Computed values

[optB86b-vdW] PtPN (P213) (remark: doubtful: it includes the strain energy of another functional's geometry): energy of mixing from PtN2 and PtP2 in the Pa-3 structure = -122.3 meV/atom
[rSCAN] Pt2P3N (No. 4) (remark: doubtful: it includes the strain energy of another functional's geometry): energy of mixing from PtN2 and PtP2 in the Pa-3 structure = 57.93 meV/atom
[rSCAN] Pt4P3N5 (No. 146) (remark: doubtful: it includes the strain energy of another functional's geometry): energy of mixing from PtN2 and PtP2 in the Pa-3 structure = -15.75 meV/atom